optB88-vdW gives Y5SnS4 in I4/m a density of states N(E) averaged over approximately EF ± 0.4 eV of 0.400 states/eV per atom.
r2SCAN meta-GGA predicts that Au substituting for Si in chalcopyrite MgSiAs2 in I-42d (25% Au) has a length of lattice vector c of 11.18 Å, a doped-site bond distance d_avg, averaged over the 4 nearest neighbours of 2.508 Å and a change in average atomic volume of 1.406 %.